Computed values

rev-vdW-DF2 run on unmodified nickel (111), ordered monolayer of the phosphonic acid C7H9O3P (R-PO(OH)2 → RPO3H* + ½ H2, R = benzyl), 3.21 molecules per nm², 1 per cell (remark: this kind of calculation missed its lab check; such tilts were far too large) finished: chain tilt angle from the surface normal = 71 deg
rev-vdW-DF2 run on bare RuAl(110) surface, ordered monolayer of the sulfonic acid C12H26O3S (R-SO3H → RSO3* + ½ H2, R = dodecyl), 3.99 molecules per nm², 1 per cell (remark: this kind of calculation missed its lab check; r2SCAN+rVV10's magnetism here may be an artefact; such tilts were far too large) finished: chain tilt angle from the surface normal = 44 deg
rev-vdW-DF2 run on bare (001)-oriented monoclinic ZrO2 surface, ordered monolayer of the sulfonic acid C18H38O3S (R-SO3H → RSO3* + H*, R = octadecyl, H* on a surface anion), 3.73 molecules per nm², 1 per cell (remark: this kind of calculation missed its lab check; such tilts were far too large) finished: chain tilt angle from the surface normal = 50 deg
rev-vdW-DF2 run on unmodified rhenium (0001), ordered monolayer of the thiol C18H38S (R-SH → RS* + ½ H2, R = octadecyl), 5.08 molecules per nm², 1 per cell (remark: this kind of calculation missed its lab check; such tilts were far too large) finished: chain tilt angle from the surface normal = 28 deg
rev-vdW-DF2 run on bare Co(0001), ordered monolayer of the phosphonic acid C10H6F17O3P (R-PO(OH)2 → RPO3* + H2, R = 1H,1H,2H,2H-perfluorodecyl), 3.17 molecules per nm², 1 per cell (remark: this kind of calculation missed its lab check; such tilts were far too large) finished: chain tilt angle from the surface normal = 42 deg
rev-vdW-DF2 run on bare AlN(10-10) surface, ordered monolayer of the phosphonic acid C11H23O3P (R-PO(OH)2 → RPO3H* + H*, R = undec-10-enyl, H* on a surface anion), 3.24 molecules per nm², 1 per cell (remark: this kind of calculation missed its lab check; such tilts were far too large; protons moved, so the layer isn't quite the equation's product) finished: chain tilt angle from the surface normal = 53 deg
rev-vdW-DF2 run on β-Si3N4(0001) with 6.0 OH and 6.0 NH per nm², ordered monolayer of the silanetriol C11H24O3Si (O-H* + R-Si(OH)3 → O-Si(OH)2R* + H2O, R = undec-10-enyl), 2 molecules per nm², 1 per cell (remark: this kind of calculation missed its lab check; such tilts were far too large; the silanes aren't cross-linked) finished: chain tilt angle from the surface normal = 69 deg
rev-vdW-DF2 run on bare Rh(111), ordered monolayer of the sulfonic acid C18H38O3S (R-SO3H → RSO3* + ½ H2, R = octadecyl), 4.02 molecules per nm², 1 per cell (remark: this kind of calculation missed its lab check; such tilts were far too large) finished: chain tilt angle from the surface normal = 45 deg
rev-vdW-DF2 run on bare rutile TiO2(110), ordered monolayer of the carboxylic acid C19H38O2 (R-COOH → RCOO* + H*, R = octadecyl, H* on a surface anion), 2.61 molecules per nm², 1 per cell (remark: this kind of calculation missed its lab check; sensitive to the slab's thickness; such tilts were far too large) finished: chain tilt angle from the surface normal = 63 deg
rev-vdW-DF2 run on bare NiAl(110) surface, ordered monolayer of the phosphonic acid C10H6F17O3P (R-PO(OH)2 → RPO3* + H2, R = 1H,1H,2H,2H-perfluorodecyl), 2.89 molecules per nm², 1 per cell (remark: this kind of calculation missed its lab check; such tilts were far too large) finished: chain tilt angle from the surface normal = 48 deg
rev-vdW-DF2 run on bare Cu(100), ordered monolayer of the phosphonic acid C6H6F9O3P (R-PO(OH)2 → RPO3H* + ½ H2, R = 1H,1H,2H,2H-perfluorohexyl), 2.63 molecules per nm², 1 per cell (remark: this kind of calculation missed its lab check; such tilts were far too large) finished: chain tilt angle from the surface normal = 46 deg
rev-vdW-DF2 run on bare Pt(111), ordered monolayer of the sulfonic acid C10H5F17O3S (R-SO3H → RSO3* + ½ H2, R = 1H,1H,2H,2H-perfluorodecyl), 3 molecules per nm², 1 per cell (remark: this kind of calculation missed its lab check; such tilts were far too large) finished: chain tilt angle from the surface normal = 47 deg
rev-vdW-DF2 run on bare ZrN(100) surface, ordered monolayer of the carboxylic acid C9H18O2 (R-COOH → RCOO* + ½ H2, R = octyl), 3.18 molecules per nm², 1 per cell (remark: this kind of calculation missed its lab check; such tilts were far too large) finished: chain tilt angle from the surface normal = 54 deg